Computed values

Within r2SCAN+rVV10 on rescaled r2SCAN geometries, F trapped at a vacancy of C in MoC (P-6m2) (F next to 6 Mo and 8 C) (remark: not checked against measurements) is found to have a ZPE-uncorrected E$_{bind}$(F_i–vacancy) with attraction taken as positive of 4.87 eV and a F–vacancy binding energy (relative to interstitial F, positive for attraction, with r2SCAN ZPE correction) of 4.92 eV. One F atom captured by the C monovacancy in AlTa$_{2}$C (P6$_{3}$/mmc) (F with 3 Ta and 3 Al neighbors) was studied in PBEsol on rescaled r2SCAN geometries (remark: not checked against measurements; a site further from the vacancy may bind it more), where its ZPE-uncorrected E$_{bind}$(F_i–vacancy) with attraction taken as positive equals -0.78 eV and its F–vacancy binding energy (relative to interstitial F, positive for attraction, with r2SCAN ZPE correction) equals -0.81 eV.